Task: estimate the PBEsol on rescaled r2SCAN geometries result for CoSi2 (Fm-3m) (remark: not checked against measurements).
Answer: area-normalized bulk ballistic conductance G_bal/A along [101̄] at room temperature 0.804 ×10¹⁵ S/m²

Task: estimate the RPBE ΔSCF on r2SCAN+rVV10 geometries result for a surface Ir atom (bonded to 9 Ir, and to P of the adsorbate; 1.2 Å below the adsorbate-free surface's top heavy atom) beside reacted PH3 (split into HP (on Ir and O), OH (with O from the slab, with no bond to the surface) and H (on Ir)) on Ir(111) slab with a p(2×2) array of O adatoms in threefold fcc positions (¼ monolayer) (0.98 nm⁻² coverage) (remark: its lab check passed, but had no case like this; other products may be lower).
Answer: iridium 4f7/2 electron binding energy below the Fermi level after calibration against a single experimental peak 60.53 eV and Ir 4f7/2 CLS relative to the substrate component -0.28 eV

Task: estimate the PBE0-D3(BJ)//ωB97X-D3(BJ) result for the gas-phase ion-pair formation e⁻ + Ta(NtBu)(NEt2)3 → Ta(NEt2)3⁺ + NtBu⁻ + e⁻ (remark: not checked against measurements).
Answer: 0 K thermochemical limit for the reaction 10.49 eV

Q: What does HSE06 on r2SCAN geometries give for an O atom (bonded to 2 In, 1 Ga and 1 Zn; 2.89 Å from the defect) at interstitial H (charge -1; as H on metal; nearest metals Zn at 1.7 Å, In at 1.9 Å, Zn at 2.6 Å, Ga at 2.8 Å and Ga at 3.0 Å) in a-InGaZnO₄ model prepared by cooling at 270 K/ps (remark: such values missed their lab check; a learned potential made the glass; usually not the lowest form at this charge; the sign means little, as η is near 1)?
A: The oxygen-17 quadrupolar coupling C_Q is -3.00 MHz.

Q: What does PBEsol (partly with r2SCAN force constants) + T-matrix and Boltzmann transport give for Mg at the B position (MgB) in zinc-blende BN ([defect] = 1×10²⁰ cm⁻³, q = -1, ignoring scattering from mobile carriers) (remark: the same calculation in r2SCAN missed its lab check on dopants that give free carriers; the defect's scattering is probably a little low)?
A: The average phonon-defect scattering rate at 3 THz due to force-constant changes only is 0.18 ns⁻¹, the average phonon-defect scattering rate at 4 THz due to force-constant changes only is 0.61 ns⁻¹, the average phonon-defect scattering rate at 6 THz due to force-constant changes only is 4.1 ns⁻¹, the average phonon-defect scattering rate at 8 THz due to force-constant changes only is 23 ns⁻¹, the average phonon-defect scattering rate at 12 THz due to force-constant changes only is 230 ns⁻¹ and the average phonon-defect scattering rate at 16 THz due to force-constant changes only is 120 ns⁻¹.

Task: estimate the ωB97M-V//PBE0-D3(BJ) result for gaseous AuMe3(PH3).
Answer: ground-state spin multiplicity (2S+1) 1

Task: estimate the DD-PBE0 on HSE06 geometries result for a complex of C at the O position and the H interstitial (C_O–Hᵢ) in monoclinic HfO₂ (charge 0, spin 1/2, on the O site with 3 Hf at a mean 2.08 Å, about C1 symmetry, nucleus: Hf with 6 O at 2.08 to 2.21 Å, 1 C at 2.18 Å and 1 H at 2.24 Å, 2.18 Å from the atom with the most spin) (remark: this charge is never the stable one; the isotropic part lacks core polarization).
Answer: A_iso(¹⁷⁷Hf) 24.3 MHz and ¹⁷⁷Hf anisotropic hyperfine parameter b (A∥ = a + 2b) 3.56 MHz

Q: What does r2SCAN (VASP) give for Bi on Si's site at the coherent twin boundary on (111) in Si (Fd-3m) (charge +1)?
A: The net atomic charge of Bi from Bader analysis, site nearest the fault plane is -0.3 e, the distance from Bi on the site closest to the fault plane to its nearest Si neighbor is 2.622 Å, the distance of the Bi atom from its nominal position when occupying the site nearest the fault plane is 0.01 Å, the Bader charge of Bi far from the fault is -0.3 e, the minimum Bi–Si distance far from the fault plane is 2.620 Å and the off-site shift Δr(Bi) at a site remote from the fault is 0.00 Å.

Q: What does RPBE//PBE0-D3(BJ) give for the gas-phase reaction Ti(CH3)Cl3 → Ti(CH3)Cl2 + Cl (remark: not checked against measurements)?
A: The molar enthalpy of reaction at 298 K is 409.1 kJ/mol.

Q: What does RPBE give for Ag at the fcc Cu Σ19(331)[11̄0] symmetric tilt grain boundary (one impurity atom per 1.11 nm²) (remark: the same calculation in r2SCAN missed its lab check)?
A: The minimum segregation energy over all sites, relative to a substitutional site in bulk Cu (negative if bound) is -0.27 eV.

Q: What does HSE06 give for titanium substituting for molybdenum next to one hydrogen adatom in free-standing monolayer 2H-MoSe₂ (remark: the same atoms are lower as another defect; not checked against measurements)?
A: The pair binding energy for neutral defects (> 0 is attractive) is 1.30 eV.

Task: estimate the r2SCAN with semicore states result for an O atom (bonded to 1 Ga and 3 Zn at 1.92 to 2.05 Å) in amorphous Ga-Zn-O with Ga:Zn = 1:1 (quenched, defect-free, sample ID 1) (remark: such values missed their lab check; a learned potential made the glass).
Answer: oxygen-17 quadrupolar coupling C_Q 1.94 MHz